* Hf8Tl3Pb3B4Bi2 (P-6m2): r2SCAN+rVV10 calculated density 12.00 g/cm^3, energy relative to the most stable decomposition products 15 meV per atom, cohesive energy Ec 5.47 eV atom⁻¹, total density of states (TDOS) at EF 0.31 per eV per atom